First-principles data

| Crystal | Space group | Case | Method | Remark | ³¹P principal hyperfine coupling constant (smallest in magnitude) [MHz] | Intermediate-magnitude principal value of the ³¹P hyperfine tensor [MHz] | ³¹P HFC A_zz (principal value of largest magnitude) [MHz] |
|---|---|---|---|---|---|---|---|
| zinc-blende GaP | F-43m | W on Ga's site, charge +1, spin 1, about Td symmetry, nucleus: P with 4 Ga at 2.35 to 2.37 Å, 4.54 Å from the atom with the most spin, mean of 12 alike | hybrid DFT (HSE06) | the isotropic part lacks core polarization | 0.70 | 2.06 | 2.12 |